Computed values

formula  space group  system  theory  remark  result
orthorhombic TiVO4(1 0 0) slab  Pmma  7.6 Å film  HISS  -  magnetic moment 0.17 Bohr magnetons per atom
monoclinic Sc8Se3S4  C2/m  N dopant on a S site (site 3 of 3), 1 in 8  r²SCAN  -  cell parameter a 10.54 angstrom; b-axis length 10.49 angstrom; length of lattice vector c 7.416 angstrom; mean dopant–neighbour distance over the 6 closest atoms 2.319 angstrom; relative variation of the volume per atom -2.014 %
tetragonal Ag2AuVS4(1 0 0) slab  I-42m  13.8 Å film  HSEsol+SOC  doubtful: this k-mesh is coarse for a metal  ionization potential (IP) 6.25 eV
ZrNiGe  P4/nmm  -  vdW-DF3-opt2  -  calculated energy band gap 0.00 eV